Computed values

Q: What does PET-OMAD-S (machine-learned potential) give for HfTi3Si3Ge (space group Pm) (+1.2% biaxial strain in the (010) plane)?
A: The energy relative to the unstrained cell is 3.258 meV/atom and the mean in-plane stress, positive in tension is 2.788 GPa.

Q: What does SevenNet-l3i5 (machine-learned potential) give for Ti2N2O (space group #36) (-0.75% biaxial strain in the (010) plane)?
A: The energy relative to the unstrained cell is 0.690 meV/atom and the mean in-plane stress, positive in tension is -0.850 GPa.

Task: estimate the PBEsol result for AlInO3 (space group #155) (+2% biaxial strain in the (10-10) plane, other dimensions held).
Answer: energy relative to the unstrained cell 10.43 meV/atom and mean in-plane stress, positive in tension 8.100 GPa

Q: What does PET-OMAD-S (machine-learned potential) give for GaIn2PSb2 (space group #119) (+1% uniaxial strain along [001])?
A: The energy relative to the unstrained cell is 0.395 meV/atom and the uniaxial stress, positive in tension is 0.447 GPa.

Q: What does PET-OMat-S+D3(BJ) (machine-learned potential) give for ordered Hf0.5Ti0.5O2 (space group #4) (-0.75% biaxial strain in the (001) plane)?
A: The energy relative to the unstrained cell is 1.586 meV/atom and the mean in-plane stress, positive in tension is -3.192 GPa.

Task: estimate the PET-OMAD-S (machine-learned potential) result for HfSnSiO6 (space group #3) (+2% uniaxial strain along [010]).
Answer: energy relative to the unstrained cell 0.943 meV/atom and uniaxial stress, positive in tension 0.779 GPa

Q: What does MS2 give for marcasite-type RuAs2 (space group Pnnm) (+2.4% biaxial strain in the (001) plane, other dimensions held)?
A: The energy relative to the unstrained cell is 26.26 meV/atom and the mean in-plane stress, positive in tension is 9.981 GPa.

Q: What does MACE-MPA-0 (machine-learned potential) give for cubic TiBaO3 (space group #221) (+2% uniaxial strain along [001])?
A: The energy relative to the unstrained cell is 3.324 meV/atom and the uniaxial stress, positive in tension is 3.969 GPa.

Q: What does WC give for CdKSb (space group #129) (+3% biaxial strain in the (001) plane) (remark: doubtful)?
A: The energy relative to the unstrained cell is 8.410 meV/atom.

Task: estimate the PET-MAD-S 1.6+D3(BJ) (machine-learned potential) result for ZrCl4 (space group #13) (+3.6% shear strain between [001] and [010]).
Answer: energy relative to the unstrained cell 1.184 meV/atom and shear stress 0.383 GPa

Q: What does PBEsol give for Ti2Ag5F13 (space group #12) (+1.5% biaxial strain in the (001) plane, other dimensions held)?
A: The energy relative to the unstrained cell is 2.602 meV/atom and the mean in-plane stress, positive in tension is 2.062 GPa.

Task: estimate the PBE result for Hg2Cd5SeTe6 (space group #44) (+1% biaxial strain in the (001) plane).
Answer: energy relative to the unstrained cell 0.740 meV/atom and mean in-plane stress, positive in tension 0.348 GPa

Task: estimate the PBEsol result for ordered Mg0.5Zn0.5SiO3 (space group #8) (+1% biaxial strain in the (100) plane).
Answer: energy relative to the unstrained cell 1.864 meV/atom and mean in-plane stress, positive in tension 3.058 GPa

Task: estimate the PET-OMAD-S (machine-learned potential) result for Zr2NbRu3Si3 (space group Amm2) (-1% uniaxial strain along [010]).
Answer: energy relative to the unstrained cell 0.976 meV/atom and uniaxial stress, positive in tension -2.192 GPa

Task: estimate the non-SCC DFTB (tight binding) result for coesite (SiO2) (-4.5% biaxial strain in the (001) plane).
Answer: energy relative to the unstrained cell 26.23 meV/atom and mean in-plane stress, positive in tension -9.144 GPa

Q: What does PET-OMat-S (machine-learned potential) give for MnNi6O8 (space group #166) (+0.5% biaxial strain in the (0001) plane)?
A: The energy relative to the unstrained cell is 0.484 meV/atom and the mean in-plane stress, positive in tension is 1.502 GPa.

Q: What does PET-MAD-S 1.6 (machine-learned potential) give for Pb2Pd3S2 (space group #166) (+1% uniaxial strain along [11-20])?
A: The energy relative to the unstrained cell is 0.226 meV/atom and the uniaxial stress, positive in tension is 0.394 GPa.

Task: estimate the PBEsol result for Ge2BiSb3Te8 (space group #8) (+3% uniaxial strain along [010], other dimensions held).
Answer: energy relative to the unstrained cell 6.663 meV/atom and uniaxial stress, positive in tension 2.341 GPa

Q: What does PET-OMat-S (machine-learned potential) give for SnHf3O8 (space group #38) (+1.5% uniaxial strain along [001], other dimensions held)?
A: The energy relative to the unstrained cell is 1.790 meV/atom and the uniaxial stress, positive in tension is 3.230 GPa.

Task: estimate the MACE-MPA-0 (machine-learned potential) result for V2STe2 (space group #156) (-3.6% biaxial strain in the (0001) plane, other dimensions held).
Answer: energy relative to the unstrained cell 23.31 meV/atom and mean in-plane stress, positive in tension -4.490 GPa

Q: What does LAK give for GaAlNAs (space group P3m1) (-3% biaxial strain in the (0001) plane) (remark: doubtful: it includes the strain energy of another functional's geometry)?
A: The energy relative to the unstrained cell is 37.99 meV/atom.

Task: estimate the PBE+D3(BJ) result for In2PBr (space group #31) (+3% uniaxial strain along [100]).
Answer: energy relative to the unstrained cell 3.993 meV/atom and uniaxial stress, positive in tension 1.395 GPa

Task: estimate the rigid-ion Morse (force field) result for B4 MgO (+2.4% uniaxial strain along [0001]).
Answer: energy relative to the unstrained cell 1.013 meV/atom and uniaxial stress, positive in tension 1.290 GPa

Task: estimate the GFN1-xTB (tight binding) result for a free-standing 2D crystal of ordered MoSe0.5S1.5 (-1.6% biaxial strain in its plane).
Answer: energy relative to the unstrained cell 5.366 meV/atom and mean in-plane stress, positive in tension -1.764 N/m